Calculations on tetragonal HfScN₂ [P4/mmm] (3 + 3 superlattice) with PBE yield a theoretical density of 9.000 g/cm^3, an average nearest-neighbour interatomic distance of 2.224 angstrom, a cell parameter a of 3.203 angstrom, a lattice parameter c of 13.57 angstrom, an average distance between Hf and its 6 nearest neighbours of 2.266 angstrom and an average distance between Sc and its 6 nearest neighbours of 2.262 angstrom. With r2SCAN, we obtain for Re3Ga [I4/mmm] a theoretical density of 17.92 g/cm^3, an average nearest-neighbour interatomic distance of 2.679 angstrom, a cell parameter a of 3.789 angstrom, a lattice parameter c of 8.112 angstrom and an average distance between Ga and its 12 nearest neighbours of 2.743 angstrom.